Computed values

Compound; Symmetry; Case; measured; Method; Remark; Result
AlCu2Ti3; #123; -; -; optB88-vdW; -; density of states within about 0.4 eV of the Fermi level 1.066 states/eV per atom
(0001)-oriented Co3La3Sb surface; #176; 10.6 Å thick film; -; HSE06; -; net moment 0.48 μB/atom
(11-20)-oriented La3P2 surface; #166; 8.3 Å thick film; -; r2SCAN; -; work function 2.62 eV
(100)-oriented Np surface; #129; 4.6 Å thick film; -; HSE06; doubtful: it includes the strain energy of another functional's geometry; surface energy 1.67 J/m2
Sn6GaIn8; #148; -; -; PBEsol; -; energy of formation 0.03 eV/atom
IrMg2Si2; #127; neutral Si_Mg defect, relative to the pure elements, supercell of 40 atoms; -; HSE06; doubtful: it includes the strain energy of another functional's geometry; defect formation energy 1.23 eV
Y2ZnAl; Fm-3m; (110) surface, 10.0 Å film; -; r2SCAN; -; surface energy 1.20 J/m2
(001)-oriented VTi surface; #129; 6.4 Å thick film; -; MACE-MPA-0 (machine-learned potential); -; surface energy 1.46 J/m2
thortveitite-type In2Ge2O7; C2/m; Re substituting for Ge, 1 in 8; -; LAK; doubtful: the moment doesn't fit the electron count, so bands are partly filled on this k-mesh; "net spin moment of the cell 2.202 μB; largest spin moment on one atom 1.678 μB"
Zn2Sn2PBiSb2; #5; -; -; PET-OMAD-S (machine-learned potential); -; bulk modulus 48 GPa
Pb8S5SeTe2; #10; neutral V_Pb defect (next to 3 S, 2 Se and 1 Te), 32-atom simulation cell; -; vdW-DF; -; "calculated widest gap near the Fermi level 0.871 eV; calculated gap between filled and empty levels 0.000 eV"
Al2CO; #122; F_O defect, 1 out of 8; -; LDA; -; "calculated widest gap near the Fermi level 1.572 eV; calculated gap between filled and empty levels 0.000 eV"
(100)-oriented AuPdLaGe2 surface; #129; 6.6 Å thick film; -; N12; -; work function 3.70 eV
(100)-oriented Mo3Ti2Si3 surface; #72; 9.6 Å thick film; -; LDA; doubtful: it includes the strain energy of another functional's geometry; surface energy 3.07 J/m2
PtGeTe; Pca21; (010) surface, 6.3 Å film; -; HSE06; -; calculated band gap 0.90 eV
NiBa2F6; #164; -; NiBa2F6 (tetragonal, I4/mmm): ordered moment = 1.9 μB (for Ni, 4.2 K); HSE12s; -; largest spin moment on one atom 1.819 μB
SrFe2P4; I4/mmm; As substituting for P, 1 in 16; -; SevenNet-l3i5 (machine-learned potential); -; substitution energy 0.65 eV
Sn3Au3CuIn2; #156; -; -; r2SCAN; -; "lattice constant a 4.609 Å; lattice constant c 11.19 Å"
AgPtY; -; film, in (010) orientation,, ~14 Å thick, indexed on the ordered crystal's axes, outermost Y replaced by Lu; -; PBEsol; -; "mean distance to the nearest neighbour 2.769 Å; height between the outermost atoms 12.54 Å; distance from a replaced site to the nearest atom of the rest of the film 2.660 Å"
Si3Ge2Sn; #8; Mg_Sn defect (next to 4 Ge), 1 out of 6; -; HSE06; doubtful: it includes the strain energy of another functional's geometry; substitution energy 1.22 eV
SnGe2As4; P-42m; Ga substituting for Ge, 1 in 8; -; r2SCAN; -; "lattice constant a 5.524 Å; lattice constant c 5.718 Å; mean distance from the doped site to its 4 nearest neighbours 2.494 Å; change in volume per atom -0.309 %"
Ga2Pd5YLa; #123; Pb_Ga defect, 1 out of 8; -; r2SCAN; -; substitution energy 1.25 eV
Ca3Zn9In2Ga; Fmm2; -; -; r2SCAN; doubtful: the cell and its end members may not have kept one structure; energy of mixing from CaZn3Ga and CaZn3In in the I4mm structure -0.177 meV/atom
(010)-oriented GaAuTe3 surface; #2; 6.4 Å thick film; -; BLYP; -; electron affinity 3.90 eV